Calculated properties

CuBe2GaS4 (I-42m), at 600 K by r2SCAN → phonon frequency below which 50% of the heat is carried for a grain size of 100 nm 83 1/cm, phonon frequency below which 90% of the heat is carried for a grain size of 100 nm 218 1/cm
O8 V3 Zn1 (Iba2), for T = 300 K by r²SCAN+U → phonon frequency below which 50% of the heat is carried for a grain size of 100 nm 55 1/cm, phonon frequency below which 90% of the heat is carried for a grain size of 100 nm 222 1/cm
In6 O9 Pt1 Si2 (Fm-3m), for T = 600 K by r2SCAN → phonon frequency below which 50% of the heat is carried for a grain size of 100 nm 49 1/cm, phonon frequency below which 90% of the heat is carried for a grain size of 100 nm 228 1/cm
Au1 Cr4 Ga1 S8 (F-43m), for T = 300 K by r2SCAN → phonon frequency below which 50% of the heat is carried for a grain size of 100 nm 114 1/cm, phonon frequency below which 90% of the heat is carried for a grain size of 100 nm 206 1/cm
As4 Ga4 S1 Zn1 (R3m), for T = 300 K by r2SCAN → phonon frequency below which 50% of the heat is carried for a grain size of 100 nm 76 1/cm, phonon frequency below which 90% of the heat is carried for a grain size of 100 nm 147 1/cm
FeIn2TeO8 (Cmmm), at 300 K by r²SCAN+U → phonon frequency below which 50% of the heat is carried for a grain size of 100 nm 109 1/cm, phonon frequency below which 90% of the heat is carried for a grain size of 100 nm 242 1/cm
beta-Na2S2 (P63/mmc), at 300 K by r2SCAN → phonon frequency below which 50% of the heat is carried for a grain size of 100 nm 81 1/cm, phonon frequency below which 90% of the heat is carried for a grain size of 100 nm 151 1/cm
Ag2MgF8 (P21/c), at 300 K by r2SCAN → phonon frequency below which 50% of the heat is carried for a grain size of 100 nm 52 1/cm, phonon frequency below which 90% of the heat is carried for a grain size of 100 nm 195 1/cm
Ga1 O6 Pd1 Te1 (C2/c), for T = 600 K by r2SCAN → phonon frequency below which 50% of the heat is carried for a grain size of 100 nm 91 1/cm, phonon frequency below which 90% of the heat is carried for a grain size of 100 nm 225 1/cm
SnGeO3 (C2/c), at 300 K by r2SCAN → phonon frequency below which 50% of the heat is carried for a grain size of 100 nm 63 1/cm, phonon frequency below which 90% of the heat is carried for a grain size of 100 nm 306 1/cm
alpha-dysprosium(III) sulfide, for T = 600 K by r2SCAN → phonon frequency below which 50% of the heat is carried for a grain size of 100 nm 58 1/cm, phonon frequency below which 90% of the heat is carried for a grain size of 100 nm 136 1/cm
Cs2SnS3 (C2/m), at 300 K by r²SCAN+rVV10 → phonon frequency below which 50% of the heat is carried for a grain size of 100 nm 26 1/cm, phonon frequency below which 90% of the heat is carried for a grain size of 100 nm 76 1/cm
Ca3 Cu2 Mg2 P4 (P-3m1), for T = 300 K by r2SCAN → phonon frequency below which 50% of the heat is carried for a grain size of 100 nm 97 1/cm, phonon frequency below which 90% of the heat is carried for a grain size of 100 nm 187 1/cm
Er1 K1 Te2 (R-3m), for T = 300 K by r²SCAN+rVV10 → phonon frequency below which 50% of the heat is carried for a grain size of 100 nm 57 1/cm, phonon frequency below which 90% of the heat is carried for a grain size of 100 nm 115 1/cm
Tl2Sc2TeS6 (C2/m), at 300 K by r²SCAN+rVV10 → phonon frequency below which 50% of the heat is carried for a grain size of 100 nm 79 1/cm, phonon frequency below which 90% of the heat is carried for a grain size of 100 nm 273 1/cm
Ag1 F3 Pd1 (P2₁/m), for T = 300 K by r2SCAN → phonon frequency below which 50% of the heat is carried for a grain size of 100 nm 57 1/cm, phonon frequency below which 90% of the heat is carried for a grain size of 100 nm 383 1/cm
Ba3MnTa2O9 (P-3m1), at 300 K by r²SCAN+U → phonon frequency below which 50% of the heat is carried for a grain size of 100 nm 91 1/cm, phonon frequency below which 90% of the heat is carried for a grain size of 100 nm 329 1/cm
Mg2Al3TiS8 (R-3m), at 300 K by r2SCAN → phonon frequency below which 50% of the heat is carried for a grain size of 100 nm 84 1/cm, phonon frequency below which 90% of the heat is carried for a grain size of 100 nm 243 1/cm
Ba1 Ge1 P2 (I-42d), for T = 300 K by r²SCAN+rVV10 → phonon frequency below which 50% of the heat is carried for a grain size of 100 nm 49 1/cm, phonon frequency below which 90% of the heat is carried for a grain size of 100 nm 149 1/cm
Cu2 Hg1 S3 Sn1 Te1 (Cm), for T = 300 K by r2SCAN → phonon frequency below which 50% of the heat is carried for a grain size of 100 nm 35 1/cm, phonon frequency below which 90% of the heat is carried for a grain size of 100 nm 94 1/cm
Mg2Ta2VO8 (C2/c), at 600 K by r²SCAN+U → phonon frequency below which 50% of the heat is carried for a grain size of 100 nm 67 1/cm, phonon frequency below which 90% of the heat is carried for a grain size of 100 nm 361 1/cm
Cl5 La2 (P2₁/m), for T = 300 K by r²SCAN+rVV10 → phonon frequency below which 50% of the heat is carried for a grain size of 100 nm 51 1/cm, phonon frequency below which 90% of the heat is carried for a grain size of 100 nm 104 1/cm
CsCrP2O7 (P21/c), at 300 K by r²SCAN+U → phonon frequency below which 50% of the heat is carried for a grain size of 100 nm 85 1/cm, phonon frequency below which 90% of the heat is carried for a grain size of 100 nm 350 1/cm
K3Cu3P2 (R-3m), at 300 K by r2SCAN → phonon frequency below which 50% of the heat is carried for a grain size of 100 nm 44 1/cm, phonon frequency below which 90% of the heat is carried for a grain size of 100 nm 119 1/cm
Mn1 Sn2 Te4 (C2/m), for T = 300 K by r²SCAN+rVV10 → phonon frequency below which 50% of the heat is carried for a grain size of 100 nm 33 1/cm, phonon frequency below which 90% of the heat is carried for a grain size of 100 nm 77 1/cm
CaMg2BiAs (P3m1), at 600 K by r²SCAN+rVV10 → phonon frequency below which 50% of the heat is carried for a grain size of 100 nm 47 1/cm, phonon frequency below which 90% of the heat is carried for a grain size of 100 nm 125 1/cm
Ba3 Sn2 Sr1 (Ibam), for T = 300 K by r2SCAN → phonon frequency below which 50% of the heat is carried for a grain size of 100 nm 39 1/cm, phonon frequency below which 90% of the heat is carried for a grain size of 100 nm 110 1/cm
silver orthotellurate (R-3), for T = 300 K by r2SCAN → phonon frequency below which 50% of the heat is carried for a grain size of 100 nm 93 1/cm, phonon frequency below which 90% of the heat is carried for a grain size of 100 nm 301 1/cm
Ba1 O6 Rh1 Ru1 (P312), for T = 300 K by r2SCAN → phonon frequency below which 50% of the heat is carried for a grain size of 100 nm 79 1/cm, phonon frequency below which 90% of the heat is carried for a grain size of 100 nm 276 1/cm
Ag1 Pt2 Se3 (P-3m1), for T = 300 K by r2SCAN → phonon frequency below which 50% of the heat is carried for a grain size of 100 nm 42 1/cm, phonon frequency below which 90% of the heat is carried for a grain size of 100 nm 155 1/cm
antiperovskite Sr3SbN (Pm-3m), at 300 K by r²SCAN+rVV10 → phonon frequency below which 50% of the heat is carried for a grain size of 100 nm 77 1/cm, phonon frequency below which 90% of the heat is carried for a grain size of 100 nm 310 1/cm
Ag1 Rh1 S4 Sn1 (Imma), for T = 300 K by r2SCAN → phonon frequency below which 50% of the heat is carried for a grain size of 100 nm 56 1/cm, phonon frequency below which 90% of the heat is carried for a grain size of 100 nm 201 1/cm